compound, symmetry, system, theory, remark, result
Ti3Sn12S15P2Se13, Cm, far pair, HSE06+D3(BJ), "doubtful: a missing or small moment may come from starting with too little spin, or none", net spin moment of the cell 0.000 μB; largest spin moment on one atom 0.000 μB
AgInGeSe4, I-4, "neutral In vacancy, 35-atom cell", r2SCAN+D3(BJ)-ATM, -, net spin moment of the cell 1 μB; largest spin moment on one atom 0.264 μB
M-type YTaO4, -, "Ba(Ta), 1 in 4", r²SCAN, -, net spin moment of the cell 3 μB; largest spin moment on one atom 0.552 μB
Fr2AgInCl6, Fm-3m, "Mg(In), 1 in 4", PBEsol, "doubtful: the moment doesn't fit the electron count, so bands are partly filled on this k-mesh", net spin moment of the cell 0.675 μB; largest spin moment on one atom 0.076 μB
Ag2ZnCl4, I-4, "Se(Cl), 5% Se", PBEsol, -, net spin moment of the cell 1 μB; largest spin moment on one atom 0.296 μB
Li2MgSi, F-43m, "neutral V(Li) (next to 4 Li and 4 Mg), 64-atom cell", LDA, doubtful, net spin moment of the cell 0.915 μB
double perovskite Sr2AlTaO6, -, "Pt(Al), 1 in 4", PBEsol, doubtful, net spin moment of the cell 0.406 μB; largest spin moment on one atom 0.235 μB
Na2CdSnO4, P2/m, "neutral Na(Sn), 32-atom cell", N12, -, net spin moment of the cell 3 μB; largest spin moment on one atom 0.414 μB
Ga2Al3N5, R3m, "neutral V(Ga) (site 1 of 2), 40-atom cell", r²SCAN, -, net spin moment of the cell 3 μB; largest spin moment on one atom 0.617 μB
MgCrO4, C2/m, "P(O) (site 3 of 5), 1 in 32", MS0, -, net spin moment of the cell 3 μB; largest spin moment on one atom 0.944 μB
CsCr5S8, C2/m, "neutral He(i), 28-atom cell", PBEsol, not the ground state, net spin moment of the cell 30 μB; largest spin moment on one atom 2.772 μB
Ag3PSe4, Pmn21, "Fe(Ag) (site 2 of 2), 1 in 12", HLE17, -, net spin moment of the cell 3 μB; largest spin moment on one atom 2.983 μB
MoO3, P1, "neutral V(O) (site 12 of 12), 32-atom cell", r²SCAN, doubtful, net spin moment of the cell 0.375 μB; largest spin moment on one atom 0.109 μB
Mg2CdZnO4, I-42m, "Ag(Cd), 1 in 8", GAM, -, net spin moment of the cell 1 μB; largest spin moment on one atom 0.205 μB
BiSbOS2, P4/nmm, "P(S) (1-fold site), 12.5% P", rVV10, doubtful, net spin moment of the cell 0.250 μB; largest spin moment on one atom 0.081 μB
MnCrAlO4 spinel, Imma, "neutral Cr(Al), 28-atom cell", PBEsol, -, net spin moment of the cell 5 μB; largest spin moment on one atom 3.935 μB
SnGaF5, C2/c, "Tl substituting for Sn, 1 in 4", AM05, -, net spin moment of the cell 1 μB; largest spin moment on one atom 0.401 μB
Na2SrSnI6, R3, "Te(I) (site 1 of 2), 1 in 18", r2SCAN+D3(BJ), -, net spin moment of the cell 1 μB; largest spin moment on one atom 0.298 μB
β-TeO3, -, "Lu(Te), 25% Lu", HLE17, -, net spin moment of the cell 3 μB; largest spin moment on one atom 0.446 μB
Mg2Ni3O8, C2/m, "Rh(Ni) (site 1 of 2), 1 in 6", r2SCAN+rVV10, -, net spin moment of the cell 1 μB; largest spin moment on one atom 0.587 μB
HgRhF6, R-3, "Sb(Hg), 1 in 4", AM05, -, net spin moment of the cell 3 μB; largest spin moment on one atom 0.598 μB
ZnSiO3, Ibam, "Nb(Zn), 12.5% Nb", r2SCAN0, doubtful, net spin moment of the cell 3 μB
SrV2P4O14, P-1, "Sb(P) (site 1 of 2), 1 in 8", PBEsol, -, net spin moment of the cell 8 μB; largest spin moment on one atom 1.666 μB
orthorhombic InS, -, "Nb(In), 1 in 16", DD-RSH-CAM, doubtful, net spin moment of the cell 2 μB; largest spin moment on one atom 1.107 μB